With HSE, we obtain for a (110)-cut slab of WCs2Cl6 (about 7 Å thick, with fluorine in place of the outermost chlorine) an electron affinity χ of 3.29 eV.